La6Al2Ge [P-62m] by r2SCAN => principal EFG component V_zz at the Al site 1.13 ×10²¹ V/m², EFG asymmetry parameter η at the Al site 0.00, magnitude of the Al quadrupole coupling constant 3.99 MHz, highest Al NQR frequency 1.20 MHz, principal EFG component V_zz at the Ge site -2.34 ×10²¹ V/m², EFG asymmetry parameter η at the Ge site 0.00
Ba2Zn3In4Sn [P-4m2, No. 115] by r2SCAN => principal EFG component V_zz at the Ba site -3.49 ×10²¹ V/m², EFG asymmetry parameter η at the Ba site 0.89, magnitude of the Ba quadrupole coupling constant 19.9 MHz, highest Ba NQR frequency 11.2 MHz, principal EFG component V_zz at the Sn site -10.5 ×10²¹ V/m², EFG asymmetry parameter η at the Sn site 0.00
Mg8Ni2In [C2/m, No. 12] by r2SCAN => principal EFG component V_zz at the In site -2.56 ×10²¹ V/m², EFG asymmetry parameter η at the In site 0.28, magnitude of the In quadrupole coupling constant 47.8 MHz, highest In NQR frequency 7.92 MHz
Bi2RuO5 [P2_1/c, No. 14] by r2SCAN => principal EFG component V_zz at the Ru site 15.1 ×10²¹ V/m², EFG asymmetry parameter η at the Ru site 0.38, magnitude of the Ru quadrupole coupling constant 168 MHz, highest Ru NQR frequency 49.0 MHz